Simulation summary

Crystal	Space group	System	Functional	Remark	Result
C-type Y2O3	-	point defect Sb_Y, charge -3, spin 1/2, on the Y site with 6 O at a mean 2.28 Å, about C2 symmetry, nucleus: O with 1 Sb at 2.15 Å and 3 Y at 2.15 to 2.18 Å, 2.15 Å from the atom with the most spin, mean of 2 alike	r2SCAN on HSE06 geometries	this charge is never the stable one	eQV_zz/h at the ¹⁷O nucleus -2.28 MHz; spin density integrated over the atom's Voronoi cell 0.093 electrons
alpha-Al2O3	No. 167	La_Al-Zr_Al, charge 0, spin 1/2, about C3 symmetry, nucleus: O with 2 Al at 1.83 Å, 1 Zr at 2.13 Å and 1 La at 2.48 Å, 2.13 Å from the atom with the most spin, mean of 3 alike	r2SCAN on HSE06 geometries	-	eQV_zz/h at the ¹⁷O nucleus -3.53 MHz; spin density integrated over the atom's Voronoi cell 0.044 electrons
c-In2O3	-	Ga_In-Mo_In, charge +1, spin 1, on the In site with 6 O at a mean 2.18 Å and the In site with 6 O at a mean 2.19 Å, about C1 symmetry, nucleus: O with 1 Mo at 2.00 Å, 1 Ga at 2.24 Å and 2 In at 2.24 to 2.27 Å, 2.0 Å from the atom with the most spin	PBEsol on HSE06 geometries	not a gapped ground state in this method; the sign means little, as η is near 1	eQV_zz/h at the ¹⁷O nucleus 2.22 MHz
beta-Ga2O3	-	substitutional vanadium on the Ga site, charge +1, spin 1/2, on the Ga site with 6 O at a mean 2.00 Å, about Cs symmetry, nucleus: O with 1 V at 1.87 Å and 2 Ga at 1.89 Å, 1.87 Å from the atom with the most spin	r2SCAN on HSE06 geometries	-	eQV_zz/h at the ¹⁷O nucleus 4.55 MHz; spin density integrated over the atom's Voronoi cell -0.027 electrons
HfZrO4	No. 7	C_O-Y_Hf, polar orthorhombic phase, Hf and Zr in alternate (001) planes, charge 0, spin 1/2, on the O site with 2 Hf and 2 Zr at a mean 2.19 Å, about C1 symmetry, nucleus: O with 2 Zr at 1.99 to 2.15 Å and 1 Y at 2.25 Å, 2.62 Å from the atom with the most spin	HSE06	this charge is never the stable one; the sign means little, as η is near 1	eQV_zz/h at the ¹⁷O nucleus 1.11 MHz; nuclear quadrupole coupling asymmetry η 0.99
m-HfO2	-	Nb_Hf-Sc_Hf, charge -1, spin 1/2, about C1 symmetry, nucleus: O with 1 Nb at 2.04 Å and 2 Hf at 2.04 to 2.14 Å, 2.04 Å from the atom with the most spin	r2SCAN on HSE06 geometries	-	eQV_zz/h at the ¹⁷O nucleus -1.35 MHz; spin density integrated over the atom's Voronoi cell 0.029 electrons
MgO	No. 225	Na_Mg-V_Mg, charge +1, spin 2, about C2v symmetry, nucleus: O with 5 Mg at 2.12 to 2.23 Å, 2.91 Å from the atom with the most spin, mean of 2 alike	r2SCAN on HSE06 geometries	-	eQV_zz/h at the ¹⁷O nucleus -10.6 MHz; spin density integrated over the atom's Voronoi cell 0.607 electrons
α-quartz SiO2	-	C_Si-Hf_Si, charge +1, spin 1/2, about C1 symmetry, nucleus: O with 2 Si at 1.60 to 1.62 Å, 2.52 Å from the atom with the most spin	r2SCAN on HSE06 geometries	-	eQV_zz/h at the ¹⁷O nucleus -4.52 MHz; spin density integrated over the atom's Voronoi cell 0.081 electrons
tetragonal rutile SnO2	-	Al_Sn-In_Sn, charge -1, spin 1/2, about Cs symmetry, nucleus: O with 1 Al at 2.06 Å, 1 Sn at 2.18 Å and 1 In at 2.31 Å, with the most spin	r2SCAN on HSE06 geometries	-	eQV_zz/h at the ¹⁷O nucleus -11.1 MHz; spin density integrated over the atom's Voronoi cell 0.778 electrons
baddeleyite (ZrO2)	-	point defect Au_Zr, charge -2, spin 1/2, about C1 symmetry, nucleus: O with 2 Zr at 2.00 to 2.09 Å and 1 Au at 2.08 Å, 2.08 Å from the atom with the most spin	r2SCAN on HSE06 geometries	-	eQV_zz/h at the ¹⁷O nucleus -3.70 MHz; spin density integrated over the atom's Voronoi cell 0.114 electrons
rutile GeO2	P42/mnm	Cr on Ge's site, charge +1, spin 1/2, about D2h symmetry, nucleus: O with 1 Cr at 1.84 Å and 2 Ge at 1.90 to 1.96 Å, 1.84 Å from the atom with the most spin, mean of 4 alike	r2SCAN on HSE06 geometries	-	eQV_zz/h at the ¹⁷O nucleus 3.53 MHz; spin density integrated over the atom's Voronoi cell -0.046 electrons
zircon-type HfSiO4	-	Al_Si-Si_Hf, charge 0, spin 1/2, about C1 symmetry, nucleus: O with 1 Si at 1.64 Å and 1 Hf at 2.12 Å, 2.18 Å from the atom with the most spin	r2SCAN on HSE06 geometries	a lower, rearranged state exists	eQV_zz/h at the ¹⁷O nucleus 6.60 MHz; spin density integrated over the atom's Voronoi cell 0.429 electrons
wurtzite ZnO	P63mc	Bi on Zn's site, charge +2, spin 1/2, about C3v symmetry, nucleus: O with 4 Zn at 1.92 to 1.98 Å, 3.15 Å from the atom with the most spin, mean of 6 alike	r2SCAN on HSE06 geometries	-	eQV_zz/h at the ¹⁷O nucleus -0.38 MHz; spin density integrated over the atom's Voronoi cell 0.007 electrons
ZrSiO4	No. 141	La_Zr-La_Zr, charge -1, spin 1/2, about Cs symmetry, nucleus: O with 1 Si at 1.60 Å, 1 Zr at 2.14 Å and 1 La at 2.53 Å, 2.44 Å from the atom with the most spin	r2SCAN on HSE06 geometries	-	eQV_zz/h at the ¹⁷O nucleus 3.32 MHz; spin density integrated over the atom's Voronoi cell 0.158 electrons
hexagonal La2O3	-	point defect Sn_La, charge 0, spin 1/2, about C3v symmetry, nucleus: O with 5 La at 2.42 to 2.83 Å, 3.21 Å from the atom with the most spin, mean of 3 alike	r2SCAN on HSE06 geometries	this charge is never the stable one	eQV_zz/h at the ¹⁷O nucleus 0.89 MHz; spin density integrated over the atom's Voronoi cell 0.037 electrons